The removal of one surface atom as SiI3(g) on I-adsorbed Si(100) (θ = 13.5 I/nm², clean starting surface: p(2×2), buckled dimers) (1.18 nm² surface cell) was studied in rev-vdW-DF2//r2SCAN+rVV10 (remark: not checked against measurements; a rebuilt layer, which a real surface needn't reach; an upper bound), where its ΔE_removal at the most favorable site found, with any ligands drawn from the surface equals 1.34 eV. The removal of one surface atom as GaF3(g) on F/GaAs(110) with 13.3 F atoms nm⁻² adsorbed on the originally clean surface (1.35 nm² surface cell) was studied in HSE06//r2SCAN+rVV10 (remark: not checked against measurements; a rebuilt layer, which a real surface needn't reach; an upper bound), where its ΔE_removal at the most favorable site found, with any ligands drawn from the surface equals 1.58 eV.